When amorphous Si₀.₇La₀.₁₆Mg₀.₁₄O₀.₄₁N₀.₉₁ is calculated with DFT (r2SCAN) (remark: a learned potential made the glass), the static dielectric constant is 11.5. We ran r2SCAN with HSE06's shift on amorphous In₂O₃-ZnO-SiO₂ (molar ratio 48.1:26.7:25.2) (remark: a learned potential made the glass) and found that its refractive index at 633 nm is 1.992. When amorphous Si₀.₈B₀.₂O₁.₀₇N₀.₅₅ is calculated with r2SCAN with HSE06's shift (remark: a learned potential made the glass), the calculated optical band gap (Tauc) is 5.10 eV and the refractive index at 633 nm is 1.614. When amorphous Ta₂O₅-SiO₂-TeO₂ (molar ratio 51.5:30.3:18.2) is calculated with DFT (r2SCAN) (remark: a learned potential made the glass), the static dielectric constant is 14.0. We ran DFT (r2SCAN) on amorphous Zr₀.₇₉La₀.₂₁O₁.₆N₀.₂ (remark: a learned potential made the glass) and found that its static dielectric constant is 24.8. When amorphous Si19Se81 is calculated with DFT (r2SCAN) (remark: a learned potential made the glass), the static dielectric constant is 6.62. When amorphous S₄₉.₈As₄₀Se₁₀.₂ is calculated with a learned potential, the mass density ρm is 3.202 g/cm³, the atomic number density ρ0 is 35.72 atoms/nm³ and the mean number of nearest neighbours per atom is 2.404. We ran r2SCAN with HSE06's shift on amorphous Bi₂O₃-PbO (molar ratio 34.2:65.8) (remark: a learned potential made the glass) and found that its calculated optical band gap (Tauc) is 2.78 eV and its refractive index at 633 nm is 2.363. We ran DFT (r2SCAN) on hafnium aluminum oxynitride glass (Al/(Hf+Al) = 0.05, N/(N+O) = 0.14) (remark: a learned potential made the glass) and found that its static dielectric constant is 21.6. When amorphous Zr35Al34Hf20Ba11 oxide is calculated with DFT (r2SCAN) (remark: a learned potential made the glass), the static dielectric constant is 15.6. When amorphous Ta₂O₅-Al₂O₃-GeO₂ (molar ratio 52.2:24.8:23) is calculated with r2SCAN with HSE06's shift (remark: a learned potential made the glass), the calculated optical band gap (Tauc) is 4.97 eV and the refractive index at 633 nm is 1.917. When amorphous Co₆₂B₃₃P₅ is calculated with DFT (r2SCAN) (remark: a learned potential made the glass), the material density is 7.723 g/cm³, the mean number of nearest neighbours is 11.6, the average bond length is 2.319 Å and the energy of formation is -0.0773 eV/atom. We ran r2SCAN with HSE06's shift on amorphous ZnO-ZrO₂-In₂O₃ (molar ratio 48.8:34.9:16.3) (remark: a learned potential made the glass) and found that its refractive index at 633 nm is 2.094. When amorphous Se₅₄Ge₂₃Sb₂₃ is calculated with r2SCAN+rVV10 (remark: a learned potential made the glass), the material density is 4.942 g/cm³, the Young's modulus is 21.6 GPa, the mean number of nearest neighbours is 2.75, the average bond length is 2.542 Å and the energy of formation is -0.145 eV/atom. We ran r2SCAN with HSE06's shift on amorphous Si₀.₉₂Zr₀.₀₈ON₀.₆₇ (remark: a learned potential made the glass) and found that its calculated optical band gap (Tauc) is 4.00 eV and its refractive index at 633 nm is 1.769. When amorphous Al₀.₅₃Si₀.₂₅B₀.₂₂O₁.₂₆N₀.₂₄ is calculated with r2SCAN with HSE06's shift (remark: a learned potential made the glass), the calculated optical band gap (Tauc) is 5.95 eV and the refractive index at 633 nm is 1.665. We ran DFT (r2SCAN) on amorphous Co₄₆Ni₂₉Zr₁₆Mo₉ (remark: a learned potential made the glass) and found that its material density is 8.612 g/cm³, its mean number of nearest neighbours is 12.2, its average bond length is 2.636 Å and its energy of formation is -0.00862 eV/atom. We ran r2SCAN with HSE06's shift on amorphous Ge20Sb15Se60S5 (remark: a learned potential made the glass; this method failed a lab check: Tauc gap, between like materials) and found that its calculated optical band gap (Tauc) is 1.61 eV. When amorphous SiO₂-Y₂O₃-Al₂O₃ (molar ratio 64.9:24.3:10.8) is calculated with r2SCAN with HSE06's shift (remark: a learned potential made the glass), the calculated optical band gap (Tauc) is 6.39 eV and the refractive index at 633 nm is 1.701. We ran r2SCAN+rVV10 on amorphous ZrO₂-La₂O₃-Y₂O₃ (molar ratio 76.5:12.3:11.1) (remark: a learned potential made the glass) and found that its material density is 5.602 g/cm³, its Young's modulus is 114 GPa, its average cation CN is 6.52, its average bond length is 2.237 Å and its energy of formation is -3.72 eV/atom. We ran r2SCAN+D3 on amorphous As₄₈Se₄₀.₅Sb₁₁.₅ (remark: a learned potential made the glass) and found that its ΔEf is -0.00516 eV/atom. When amorphous Se₃₇As₃₅Ge₂₃Ag₅ is calculated with r2SCAN+rVV10 (remark: a learned potential made the glass), the material density is 4.900 g/cm³, the Young's modulus is 29.0 GPa, the mean number of nearest neighbours is 3.09, the average bond length is 2.494 Å and the energy of formation is -0.0244 eV/atom. We ran r2SCAN with HSE06's shift on amorphous Ti50Hf37Al13 oxide (remark: a learned potential made the glass) and found that its calculated optical band gap (Tauc) is 4.21 eV and its refractive index at 633 nm is 2.207. When amorphous As20Ge7Se58.4S14.6 is calculated with hybrid DFT (HSE06) (remark: a learned potential made the glass), the calculated Eg excluding tail states is 2.33 eV. When amorphous Ge52Zn30Hf18 oxide is calculated with DFT (r2SCAN) (remark: a learned potential made the glass), the static dielectric constant is 11.1. When amorphous N₃₆Si₆₄ (2.818 g/cm3) is calculated with r2SCAN+rVV10 (remark: a learned potential made the glass), the Young's modulus is 187 GPa, the mean number of nearest neighbours is 3.68, the average bond length is 1.991 Å, the energy of formation is -0.525 eV/atom and the hydrostatic pressure is 2.2 GPa. When amorphous HfO₂-ZrO₂-Y₂O₃ (molar ratio 56.8:33.9:9.3) is calculated with r2SCAN+rVV10 (remark: a learned potential made the glass), the material density is 7.608 g/cm³, the Young's modulus is 133 GPa, the average cation CN is 6.52, the average bond length is 2.154 Å and the energy of formation is -3.74 eV/atom. When amorphous Hf51Ti25Si12Ta12 oxide is calculated with r2SCAN+rVV10 (remark: a learned potential made the glass), the material density is 6.946 g/cm³, the Young's modulus is 119 GPa, the average cation CN is 5.73, the average bond length is 2.000 Å and the energy of formation is -3.42 eV/atom. We ran r2SCAN+rVV10 on amorphous C₄₁Si₃₉N₁₃O₇ (2.547 g/cm3) (remark: a learned potential made the glass) and found that its Young's modulus is 199 GPa, its mean number of nearest neighbours is 3.42, its average bond length is 1.804 Å, its energy of formation is -0.199 eV/atom and its hydrostatic pressure is -4.9 GPa. We ran r2SCAN with HSE06's shift on amorphous Sb₂₉S₂₄Se₂₄Ge₂₃ (remark: a learned potential made the glass; this method failed a lab check: Tauc gap, between like materials) and found that its calculated optical band gap (Tauc) is 0.938 eV. We ran r2SCAN with HSE06's shift on amorphous Ta62Hf19Si12Zr7 oxide (remark: a learned potential made the glass) and found that its calculated optical band gap (Tauc) is 4.77 eV and its refractive index at 633 nm is 2.006. When amorphous Si₀.₆₁Y₀.₃₉O₀.₆₉N₀.₇₄ is calculated with r2SCAN with HSE06's shift (remark: a learned potential made the glass), the calculated optical band gap (Tauc) is 4.46 eV and the refractive index at 633 nm is 1.982.